Task: estimate the PBE+D3(BJ) result for a sheet of AsP (C2) (1 layer).
Answer: mean distance to the nearest neighbour 2.305 Å, height between the outermost atoms 2.401 Å, lattice constant a 4.452 Å and lattice constant b 10.56 Å

Q: What does GGA-PBE give for the orthorhombic CuNiCoIr(110) surface (Pmm2, no. 25) (t_film = 6.4 Å)?
A: The mean distance to the nearest neighbour is 2.526 Å, the distance between the film's outermost nuclei is 4.418 Å and the shortest distance between two atoms is 2.506 Å.

Q: What does GGA-PBEsol give for the orthorhombic PtZrSi2(100) surface (Pmn21, no. 31) (t_film = 4.1 Å)?
A: The mean distance to the nearest neighbour is 2.500 Å, the distance between the film's outermost nuclei is 2.295 Å and the shortest distance between two atoms is 2.414 Å.

Q: What does GGA-PBE give for the rhombohedral TaSiC2(11-20) surface (R3m, no. 160) (t_film = 8.0 Å)?
A: The mean distance to the nearest neighbour is 1.912 Å, the distance between the film's outermost nuclei is 6.566 Å and the shortest distance between two atoms is 1.813 Å.